Simulation summary

BEEF-vdW predicts that GaKGe (P6_3/mmc) (using the KGaSi cell parameters) has a lowest optical phonon frequency at Γ (imaginary shown as negative) of 15.64 cm^-1.